Calculated properties

When Ga4B2As3Sb3 (space group #156) is calculated with MACE-MPA-0 (machine-learned potential), the formation energy from the elements is 0.1 eV atom⁻¹.

When LiSeSbS (space group #6) is calculated with r2SCAN meta-GGA, the volume per atom is 23 Å3/atom.

When triclinic CaGe2O5 (ε_biax = +2% in the (100) plane, all other strains zero) is calculated with DFT (PBEsol) (remark: doubtful: two programs disagree under PBEsol), the E_strained − E_unstrained is 9.223 meV atom⁻¹.

When Mg2NiZn (space group #225) is calculated with r2SCAN meta-GGA, the formation energy from the elements is -0.1 eV atom⁻¹.

When RaZrO3 (space group #221) is calculated with HSE06 hybrid DFT, the computed E_gap is 4.7 eV.

When Lu2Pb2O7 (space group #227) is calculated with DFT (PBEsol), the formation energy from the elements is -2.1 eV atom⁻¹.

We ran DFT (PBEsol) on SrZn2O3 (space group Immm) and found that its GH is 57.60 GPa, its VRH-averaged elastic modulus E is 150.8 GPa, its polycrystalline Poisson's ratio ν (Hill average) is 0.309, its longitudinal wave speed cL in a polycrystal is 5.870 km s⁻¹ and its isotropic aggregate VS is 3.086 km s⁻¹.

When LaInTe2 (space group #160) is calculated with PET-MAD-S 1.6 (machine-learned potential), the lowest optical phonon frequency at Γ (imaginary shown as negative) is 44.31 cm-1.

We ran r2SCAN-L on Li2GeSe3 (space group #44) and found that its computed E_gap is 0.8 eV.

When Y3GaN (space group #221) is calculated with SCAN, the D(E) averaged from about 0.2 eV below to about 0.2 eV above EF is 0.375 states/eV per atom.

We ran DFT-LDA on Ti2Ag (space group #139) (uniaxial [100] strain of +2%) and found that its lowest optical phonon frequency at Γ (imaginary shown as negative) is 135.1 cm-1.

When CaZn2Si (space group #166) is calculated with DFT (PBEsol), the lowest optical phonon frequency at Γ (imaginary shown as negative) is 50.80 cm-1.